Computed values

With DFT-PBEsol, we obtain for Sn2GeSiO8 [I-4] an elastic modulus C33 of 221.1 GPa, an elastic modulus C44 of 38.07 GPa, a Poisson's ratio (Voigt–Reuss–Hill average) of 0.368, a longitudinal sound speed in the polycrystalline material of 6.563 km/s, a speed of sound (shear waves, polycrystal) of 3.000 km/s and a Debye temperature Θ_D from the average sound velocity of 466.0 K.